Computed values

Crystal & System & Method & Remark & Result \\
\hline
the gas-phase ligand exchange Al(CH3CH(CH3)O)(CH3)2 + AlCl3 → Al(CH3CH(CH3)O)(CH3)Cl + Al(CH3)Cl2 & - & collision theory for hard spheres 5 Å across & not checked against measurements; no saddle was found, and the real rate may be far lower; the pair may be trapped as a complex & base-10 logarithm of an upper limit to the limiting high-pressure rate constant k$_{∞}$ in cm³ molecule⁻¹ s⁻¹ at 100 °C -9.6; base-10 logarithm of an upper limit to the limiting high-pressure rate constant k$_{∞}$ in cm³ molecule⁻¹ s⁻¹ at 200 °C -9.5; base-10 logarithm of an upper limit to the limiting high-pressure rate constant k$_{∞}$ in cm³ molecule⁻¹ s⁻¹ at 300 °C -9.5; base-10 logarithm of an upper limit to the limiting high-pressure rate constant k$_{∞}$ in cm³ molecule⁻¹ s⁻¹ at 400 °C -9.4 \\
ligand redistribution In(CH$_{3}$)$_{3}$(g) + AlI$_{3}$(g) → In(CH$_{3}$)$_{2}$I(g) + Al(CH$_{3}$)I$_{2}$(g) & - & collision theory for hard spheres 5 Å across & not checked against measurements; no saddle was found, and the real rate may be far lower & base-10 logarithm of an upper limit to the limiting high-pressure rate constant k$_{∞}$ in cm³ molecule⁻¹ s⁻¹ at 100 °C -9.7; base-10 logarithm of an upper limit to the limiting high-pressure rate constant k$_{∞}$ in cm³ molecule⁻¹ s⁻¹ at 200 °C -9.6; base-10 logarithm of an upper limit to the limiting high-pressure rate constant k$_{∞}$ in cm³ molecule⁻¹ s⁻¹ at 300 °C -9.6; base-10 logarithm of an upper limit to the limiting high-pressure rate constant k$_{∞}$ in cm³ molecule⁻¹ s⁻¹ at 400 °C -9.6 \\
protolytic ligand substitution of ScCl$_{3}$(g) with CH$_{3}$CH(CH$_{3}$)OH(g) that produces Sc(CH$_{3}$CH(CH$_{3}$)O)Cl$_{2}$(g) and releases HCl(g) & - & collision-limit rate theory on PBE0-D3(BJ)//ωB97X-D3(BJ) & the same calculation in ωB97M-V missed its lab check on rates; no saddle was found, and the real rate may be far lower; the pair may be trapped as a complex & base-10 logarithm of an upper limit to the limiting high-pressure rate constant k$_{∞}$ in cm³ molecule⁻¹ s⁻¹ at 100 °C -11.7; base-10 logarithm of an upper limit to the limiting high-pressure rate constant k$_{∞}$ in cm³ molecule⁻¹ s⁻¹ at 200 °C -11.5; base-10 logarithm of an upper limit to the limiting high-pressure rate constant k$_{∞}$ in cm³ molecule⁻¹ s⁻¹ at 300 °C -11.3; base-10 logarithm of an upper limit to the limiting high-pressure rate constant k$_{∞}$ in cm³ molecule⁻¹ s⁻¹ at 400 °C -11.1 \\
exchange reaction RuF5(g) + AlCl3(g) → RuClF4(g) + AlCl2F(g) & - & collision theory for hard spheres 5 Å across & not checked against measurements; no saddle was found, and the real rate may be far lower; the pair may be trapped as a complex & base-10 logarithm of an upper limit to the limiting high-pressure rate constant k$_{∞}$ in cm³ molecule⁻¹ s⁻¹ at 100 °C -9.6; base-10 logarithm of an upper limit to the limiting high-pressure rate constant k$_{∞}$ in cm³ molecule⁻¹ s⁻¹ at 200 °C -9.6; base-10 logarithm of an upper limit to the limiting high-pressure rate constant k$_{∞}$ in cm³ molecule⁻¹ s⁻¹ at 300 °C -9.5; base-10 logarithm of an upper limit to the limiting high-pressure rate constant k$_{∞}$ in cm³ molecule⁻¹ s⁻¹ at 400 °C -9.5 \\
oxidative addition Pt(CH$_{3}$)$_{2}$(CO)(g) + SiH$_{4}$(g) → PtH(SiH$_{3}$)(CH$_{3}$)$_{2}$(CO)(g) & - & collision theory for hard spheres 5 Å across & not checked against measurements; no saddle was found, and the real rate may be far lower; may be far slower at low pressure & base-10 logarithm of an upper limit to the limiting high-pressure rate constant k$_{∞}$ in cm³ molecule⁻¹ s⁻¹ at 100 °C -9.4; base-10 logarithm of an upper limit to the limiting high-pressure rate constant k$_{∞}$ in cm³ molecule⁻¹ s⁻¹ at 200 °C -9.3; base-10 logarithm of an upper limit to the limiting high-pressure rate constant k$_{∞}$ in cm³ molecule⁻¹ s⁻¹ at 300 °C -9.3; base-10 logarithm of an upper limit to the limiting high-pressure rate constant k$_{∞}$ in cm³ molecule⁻¹ s⁻¹ at 400 °C -9.3 \\
ligand redistribution YCl$_{3}$(g) + Al(CH$_{3}$)$_{3}$(g) → Y(CH$_{3}$)Cl$_{2}$(g) + Al(CH$_{3}$)$_{2}$Cl(g) & - & collision-limit rate theory on r2SCAN-D4//ωB97X-D3(BJ) & not checked against measurements; no saddle was found, and the real rate may be far lower; the pair may be trapped as a complex & base-10 logarithm of an upper limit to the limiting high-pressure rate constant k$_{∞}$ in cm³ molecule⁻¹ s⁻¹ at 100 °C -17.0; base-10 logarithm of an upper limit to the limiting high-pressure rate constant k$_{∞}$ in cm³ molecule⁻¹ s⁻¹ at 200 °C -15.0; base-10 logarithm of an upper limit to the limiting high-pressure rate constant k$_{∞}$ in cm³ molecule⁻¹ s⁻¹ at 300 °C -13.7; base-10 logarithm of an upper limit to the limiting high-pressure rate constant k$_{∞}$ in cm³ molecule⁻¹ s⁻¹ at 400 °C -12.8 \\
ligand redistribution TiF$_{4}$(g) + BH$_{3}$(g) → TiHF$_{3}$(g) + BH$_{2}$F(g) & - & collision-limit rate theory on ωB97M-V//ωB97X-D3(BJ) & not checked against measurements; no saddle was found, and the real rate may be far lower & base-10 logarithm of an upper limit to the limiting high-pressure rate constant k$_{∞}$ in cm³ molecule⁻¹ s⁻¹ at 100 °C -13.7; base-10 logarithm of an upper limit to the limiting high-pressure rate constant k$_{∞}$ in cm³ molecule⁻¹ s⁻¹ at 200 °C -12.4; base-10 logarithm of an upper limit to the limiting high-pressure rate constant k$_{∞}$ in cm³ molecule⁻¹ s⁻¹ at 300 °C -11.6; base-10 logarithm of an upper limit to the limiting high-pressure rate constant k$_{∞}$ in cm³ molecule⁻¹ s⁻¹ at 400 °C -11.0 \\
the gas-phase protolysis WOF4 + HCOOH → WO(HCOO)F3 + HF & - & collision-limit rate theory on PBE0-D3(BJ)//ωB97X-D3(BJ) & the same calculation in ωB97M-V missed its lab check on rates; no saddle was found, and the real rate may be far lower & base-10 logarithm of an upper limit to the limiting high-pressure rate constant k$_{∞}$ in cm³ molecule⁻¹ s⁻¹ at 100 °C -13.3; base-10 logarithm of an upper limit to the limiting high-pressure rate constant k$_{∞}$ in cm³ molecule⁻¹ s⁻¹ at 200 °C -12.7; base-10 logarithm of an upper limit to the limiting high-pressure rate constant k$_{∞}$ in cm³ molecule⁻¹ s⁻¹ at 300 °C -12.2; base-10 logarithm of an upper limit to the limiting high-pressure rate constant k$_{∞}$ in cm³ molecule⁻¹ s⁻¹ at 400 °C -11.9 \\
gas-phase reaction Al(CH3CH(CH3)O)(CH3)2 + Si(OH)(OSiH3)3 → Al(CH3)2(OH) + Si(OSiH3)3(OCH(CH3)2) & second reactant: a molecular model of a lone silanol; surface modeled: silica & collision-limit rate theory on ωB97M-V//ωB97X-D3(BJ) & not checked against measurements; no saddle was found, and the real rate may be far lower & base-10 logarithm of an upper limit to the limiting high-pressure rate constant k$_{∞}$ in cm³ molecule⁻¹ s⁻¹ at 100 °C -9.9; base-10 logarithm of an upper limit to the limiting high-pressure rate constant k$_{∞}$ in cm³ molecule⁻¹ s⁻¹ at 200 °C -10.0; base-10 logarithm of an upper limit to the limiting high-pressure rate constant k$_{∞}$ in cm³ molecule⁻¹ s⁻¹ at 300 °C -10.0; base-10 logarithm of an upper limit to the limiting high-pressure rate constant k$_{∞}$ in cm³ molecule⁻¹ s⁻¹ at 400 °C -10.1 \\
gas-phase conversion of Al(CH$_{3}$)$_{2}$Cl to Al(CH$_{3}$O)(CH$_{3}$)$_{2}$ via protonolysis by CH$_{3}$OH with release of HCl & - & collision-limit rate theory on CCSD(T)//ωB97X-D3(BJ) & the same calculation in ωB97M-V missed its lab check on rates; no saddle was found, and the real rate may be far lower & base-10 logarithm of an upper limit to the limiting high-pressure rate constant k$_{∞}$ in cm³ molecule⁻¹ s⁻¹ at 100 °C -13.9; base-10 logarithm of an upper limit to the limiting high-pressure rate constant k$_{∞}$ in cm³ molecule⁻¹ s⁻¹ at 200 °C -13.1; base-10 logarithm of an upper limit to the limiting high-pressure rate constant k$_{∞}$ in cm³ molecule⁻¹ s⁻¹ at 300 °C -12.6; base-10 logarithm of an upper limit to the limiting high-pressure rate constant k$_{∞}$ in cm³ molecule⁻¹ s⁻¹ at 400 °C -12.2 \\
abstraction reaction MoF$_{6}$ + SiCl$_{3}$ → MoF$_{5}$ + SiCl$_{3}$F in the gas phase & - & collision theory for hard spheres 5 Å across & not checked against measurements; no saddle was found, and the real rate may be far lower & base-10 logarithm of an upper limit to the limiting high-pressure rate constant k$_{∞}$ in cm³ molecule⁻¹ s⁻¹ at 100 °C -9.6; base-10 logarithm of an upper limit to the limiting high-pressure rate constant k$_{∞}$ in cm³ molecule⁻¹ s⁻¹ at 200 °C -9.6; base-10 logarithm of an upper limit to the limiting high-pressure rate constant k$_{∞}$ in cm³ molecule⁻¹ s⁻¹ at 300 °C -9.5; base-10 logarithm of an upper limit to the limiting high-pressure rate constant k$_{∞}$ in cm³ molecule⁻¹ s⁻¹ at 400 °C -9.5 \\
gas-phase oxidative addition NbCp(CO)3 + HCl → NbHCpCl(CO)3 & - & collision theory for hard spheres 5 Å across & not checked against measurements; no saddle was found, and the real rate may be far lower; may be far slower at low pressure & base-10 logarithm of an upper limit to the limiting high-pressure rate constant k$_{∞}$ in cm³ molecule⁻¹ s⁻¹ at 100 °C -9.4; base-10 logarithm of an upper limit to the limiting high-pressure rate constant k$_{∞}$ in cm³ molecule⁻¹ s⁻¹ at 200 °C -9.4; base-10 logarithm of an upper limit to the limiting high-pressure rate constant k$_{∞}$ in cm³ molecule⁻¹ s⁻¹ at 300 °C -9.3; base-10 logarithm of an upper limit to the limiting high-pressure rate constant k$_{∞}$ in cm³ molecule⁻¹ s⁻¹ at 400 °C -9.3 \\
gas-phase reaction Al(CH3CH(CH3)O)(CH3)2 + B(OH)(OSiH3)2 → Al(OB(OSiH3)2)(CH3)2 + CH3CH(CH3)OH & second reactant: a molecular model of boron's hydroxyl; surface modeled: silica & collision-limit rate theory on r2SCAN-D4//ωB97X-D3(BJ) & not checked against measurements; no saddle was found, and the real rate may be far lower; the pair has a much lower bound form, so the molecule may stay on the site instead; the new group bends back onto the metal, which a surface may not allow & base-10 logarithm of an upper limit to the limiting high-pressure rate constant k$_{∞}$ in cm³ molecule⁻¹ s⁻¹ at 100 °C -9.6; base-10 logarithm of an upper limit to the limiting high-pressure rate constant k$_{∞}$ in cm³ molecule⁻¹ s⁻¹ at 200 °C -9.5; base-10 logarithm of an upper limit to the limiting high-pressure rate constant k$_{∞}$ in cm³ molecule⁻¹ s⁻¹ at 300 °C -9.5; base-10 logarithm of an upper limit to the limiting high-pressure rate constant k$_{∞}$ in cm³ molecule⁻¹ s⁻¹ at 400 °C -9.5 \\
gas-phase ligand exchange Sc(N(CH3)2)3 + AlH3 → ScH(N(CH3)2)2 + AlH2(N(CH3)2) & - & collision-limit rate theory on ωB97M-V//ωB97X-D3(BJ) & not checked against measurements; no saddle was found, and the real rate may be far lower; the pair may be trapped as a complex & base-10 logarithm of an upper limit to the limiting high-pressure rate constant k$_{∞}$ in cm³ molecule⁻¹ s⁻¹ at 100 °C -9.4; base-10 logarithm of an upper limit to the limiting high-pressure rate constant k$_{∞}$ in cm³ molecule⁻¹ s⁻¹ at 200 °C -9.3; base-10 logarithm of an upper limit to the limiting high-pressure rate constant k$_{∞}$ in cm³ molecule⁻¹ s⁻¹ at 300 °C -9.3; base-10 logarithm of an upper limit to the limiting high-pressure rate constant k$_{∞}$ in cm³ molecule⁻¹ s⁻¹ at 400 °C -9.2 \\
the gas-phase protolysis InF3 + N2H4 → In(NH2NH)F2 + HF & - & collision-limit rate theory on CCSD(T)//ωB97X-D3(BJ) & the same calculation in ωB97M-V missed its lab check on rates; no saddle was found, and the real rate may be far lower; the pair may be trapped as a complex & base-10 logarithm of an upper limit to the limiting high-pressure rate constant k$_{∞}$ in cm³ molecule⁻¹ s⁻¹ at 100 °C -12.7; base-10 logarithm of an upper limit to the limiting high-pressure rate constant k$_{∞}$ in cm³ molecule⁻¹ s⁻¹ at 200 °C -11.9; base-10 logarithm of an upper limit to the limiting high-pressure rate constant k$_{∞}$ in cm³ molecule⁻¹ s⁻¹ at 300 °C -11.4; base-10 logarithm of an upper limit to the limiting high-pressure rate constant k$_{∞}$ in cm³ molecule⁻¹ s⁻¹ at 400 °C -11.0 \\
exchange reaction NbBr5(g) + AlCl3(g) → NbBr4Cl(g) + AlBrCl2(g) & - & collision-limit rate theory on CCSD(T)//ωB97X-D3(BJ) & not checked against measurements; no saddle was found, and the real rate may be far lower & base-10 logarithm of an upper limit to the limiting high-pressure rate constant k$_{∞}$ in cm³ molecule⁻¹ s⁻¹ at 100 °C -9.8; base-10 logarithm of an upper limit to the limiting high-pressure rate constant k$_{∞}$ in cm³ molecule⁻¹ s⁻¹ at 200 °C -9.7; base-10 logarithm of an upper limit to the limiting high-pressure rate constant k$_{∞}$ in cm³ molecule⁻¹ s⁻¹ at 300 °C -9.7; base-10 logarithm of an upper limit to the limiting high-pressure rate constant k$_{∞}$ in cm³ molecule⁻¹ s⁻¹ at 400 °C -9.6 \\
ligand redistribution MoO$_{2}$Cl$_{2}$(g) + AlI$_{3}$(g) → MoO$_{2}$ClI(g) + AlClI$_{2}$(g) & - & collision theory for hard spheres 5 Å across & not checked against measurements; no saddle was found, and the real rate may be far lower & base-10 logarithm of an upper limit to the limiting high-pressure rate constant k$_{∞}$ in cm³ molecule⁻¹ s⁻¹ at 100 °C -9.7; base-10 logarithm of an upper limit to the limiting high-pressure rate constant k$_{∞}$ in cm³ molecule⁻¹ s⁻¹ at 200 °C -9.7; base-10 logarithm of an upper limit to the limiting high-pressure rate constant k$_{∞}$ in cm³ molecule⁻¹ s⁻¹ at 300 °C -9.6; base-10 logarithm of an upper limit to the limiting high-pressure rate constant k$_{∞}$ in cm³ molecule⁻¹ s⁻¹ at 400 °C -9.6 \\
gas-phase oxidative addition Ru(PhEt) + SiH4 → RuH(PhEt)(SiH3) & PhEt: ethylbenzene & collision theory for hard spheres 5 Å across & not checked against measurements; no saddle was found, and the real rate may be far lower; needs a change of spin, so may be far slower; may be far slower at low pressure & log10 of the upper limit to the high-pressure rate constant (cm³ molecule⁻¹ s⁻¹) for the triplet pathway at 100 °C -9.4; log10 of the upper limit to the high-pressure rate constant (cm³ molecule⁻¹ s⁻¹) for the triplet pathway at 200 °C -9.3; log10 of the upper limit to the high-pressure rate constant (cm³ molecule⁻¹ s⁻¹) for the triplet pathway at 300 °C -9.3; log10 of the upper limit to the high-pressure rate constant (cm³ molecule⁻¹ s⁻¹) for the triplet pathway at 400 °C -9.3 \\
gas-phase conversion of MoO$_{2}$F$_{2}$ to MoO$_{2}$(HCOO)F via protonolysis by HCOOH with release of HF & - & collision-limit rate theory on r2SCAN-D4//ωB97X-D3(BJ) & the same calculation in ωB97M-V missed its lab check on rates; no saddle was found, and the real rate may be far lower; a second search found a slower path, over a saddle & base-10 logarithm of an upper limit to the limiting high-pressure rate constant k$_{∞}$ in cm³ molecule⁻¹ s⁻¹ at 100 °C -13.3; base-10 logarithm of an upper limit to the limiting high-pressure rate constant k$_{∞}$ in cm³ molecule⁻¹ s⁻¹ at 200 °C -12.7; base-10 logarithm of an upper limit to the limiting high-pressure rate constant k$_{∞}$ in cm³ molecule⁻¹ s⁻¹ at 300 °C -12.3; base-10 logarithm of an upper limit to the limiting high-pressure rate constant k$_{∞}$ in cm³ molecule⁻¹ s⁻¹ at 400 °C -12.0 \\
ligand redistribution HfI$_{4}$(g) + BH$_{3}$(g) → HfHI$_{3}$(g) + BH$_{2}$I(g) & - & collision-limit rate theory on CCSD(T)//ωB97X-D3(BJ) & not checked against measurements; no saddle was found, and the real rate may be far lower & base-10 logarithm of an upper limit to the limiting high-pressure rate constant k$_{∞}$ in cm³ molecule⁻¹ s⁻¹ at 100 °C -24.4; base-10 logarithm of an upper limit to the limiting high-pressure rate constant k$_{∞}$ in cm³ molecule⁻¹ s⁻¹ at 200 °C -20.8; base-10 logarithm of an upper limit to the limiting high-pressure rate constant k$_{∞}$ in cm³ molecule⁻¹ s⁻¹ at 300 °C -18.3; base-10 logarithm of an upper limit to the limiting high-pressure rate constant k$_{∞}$ in cm³ molecule⁻¹ s⁻¹ at 400 °C -16.6 \\
gas-phase protolysis Ti(N(CH3)2)3Cp + HCl → Ti(N(CH3)2)2CpCl + HN(CH3)2 & - & collision theory for hard spheres 5 Å across & not checked against measurements; no saddle was found, and the real rate may be far lower; a second search found a slower path, over a saddle & base-10 logarithm of an upper limit to the limiting high-pressure rate constant k$_{∞}$ in cm³ molecule⁻¹ s⁻¹ at 100 °C -9.4; base-10 logarithm of an upper limit to the limiting high-pressure rate constant k$_{∞}$ in cm³ molecule⁻¹ s⁻¹ at 200 °C -9.4; base-10 logarithm of an upper limit to the limiting high-pressure rate constant k$_{∞}$ in cm³ molecule⁻¹ s⁻¹ at 300 °C -9.3; base-10 logarithm of an upper limit to the limiting high-pressure rate constant k$_{∞}$ in cm³ molecule⁻¹ s⁻¹ at 400 °C -9.3 \\
bimolecular gas-phase insertion step SiH$_{2}$ + Pt(CH$_{3}$)$_{2}$(CO)$_{2}$ → Pt(SiH$_{2}$CH$_{3}$)(CH$_{3}$)(CO)$_{2}$ & - & collision theory for hard spheres 5 Å across & not checked against measurements; no saddle was found, and the real rate may be far lower; may be far slower at low pressure & base-10 logarithm of an upper limit to the limiting high-pressure rate constant k$_{∞}$ in cm³ molecule⁻¹ s⁻¹ at 100 °C -9.4; base-10 logarithm of an upper limit to the limiting high-pressure rate constant k$_{∞}$ in cm³ molecule⁻¹ s⁻¹ at 200 °C -9.3; base-10 logarithm of an upper limit to the limiting high-pressure rate constant k$_{∞}$ in cm³ molecule⁻¹ s⁻¹ at 300 °C -9.3; base-10 logarithm of an upper limit to the limiting high-pressure rate constant k$_{∞}$ in cm³ molecule⁻¹ s⁻¹ at 400 °C -9.2 \\
ligand redistribution NbBr$_{5}$(g) + Zn(C$_{2}$H$_{5}$)$_{2}$(g) → Nb(C$_{2}$H$_{5}$)Br$_{4}$(g) + Zn(C$_{2}$H$_{5}$)Br(g) & - & collision theory for hard spheres 5 Å across & not checked against measurements; no saddle was found, and the real rate may be far lower & base-10 logarithm of an upper limit to the limiting high-pressure rate constant k$_{∞}$ in cm³ molecule⁻¹ s⁻¹ at 100 °C -9.7; base-10 logarithm of an upper limit to the limiting high-pressure rate constant k$_{∞}$ in cm³ molecule⁻¹ s⁻¹ at 200 °C -9.6; base-10 logarithm of an upper limit to the limiting high-pressure rate constant k$_{∞}$ in cm³ molecule⁻¹ s⁻¹ at 300 °C -9.6; base-10 logarithm of an upper limit to the limiting high-pressure rate constant k$_{∞}$ in cm³ molecule⁻¹ s⁻¹ at 400 °C -9.5 \\
exchange reaction TiI4(g) + AlCl3(g) → TiClI3(g) + AlCl2I(g) & - & collision-limit rate theory on r2SCAN-D4//ωB97X-D3(BJ) & not checked against measurements; no saddle was found, and the real rate may be far lower & base-10 logarithm of an upper limit to the limiting high-pressure rate constant k$_{∞}$ in cm³ molecule⁻¹ s⁻¹ at 100 °C -9.7; base-10 logarithm of an upper limit to the limiting high-pressure rate constant k$_{∞}$ in cm³ molecule⁻¹ s⁻¹ at 200 °C -9.7; base-10 logarithm of an upper limit to the limiting high-pressure rate constant k$_{∞}$ in cm³ molecule⁻¹ s⁻¹ at 300 °C -9.6; base-10 logarithm of an upper limit to the limiting high-pressure rate constant k$_{∞}$ in cm³ molecule⁻¹ s⁻¹ at 400 °C -9.6 \\